Nb2Mo8CuPtAl4 in Cm by r²SCAN+D3(BJ) -> calculated bandgap 0.00 eV
CaMnIrGe2 in I-4m2, (100) surface, 6.0 Å film by PBEsol+DMFT -> calculated bandgap 0.00 eV
monoclinic ZrSnPtS6 in Cm by r²SCANh -> calculated bandgap 1.92 eV
fluorite-type radium fluoride, (110) surface, 9.0 Å thick film by mBEEF -> calculated bandgap 5.86 eV
In4AlP2As3 in Cm, (010) surface, 6.3 Å film by HISS -> calculated bandgap 1.35 eV
tetragonal NiGe4 in P4/nbm, (101) surface, 7.6 Å thick film by DFT-HSE06 -> calculated bandgap 0.00 eV
rhombohedral VTa2NbC4 in R-3m, (11-20) surface, 4.6 Å thick film by r²SCAN+SOC -> calculated bandgap 0.00 eV
hexagonal Ti4GeC2Bi in P-6m2 by DFT-r2SCAN -> calculated bandgap 0.00 eV
tetragonal RhCo4 in I4/mmm by DFT-HSE06 -> calculated bandgap 0.00 eV
tetragonal Zr4NbZn5 in P4/mmm, (110) surface, 7.1 Å thick film by HSEsol -> calculated bandgap 0.00 eV
Ti5Te4 in I4/m, (101) surface, 10.3 Å film by DFT-PBEsol -> calculated bandgap 0.00 eV
trigonal Mg3Ag2Ga4Al2 in P-3m1, (0001) surface, 12.2 Å thick film by DFT-r2SCAN -> calculated bandgap 0.00 eV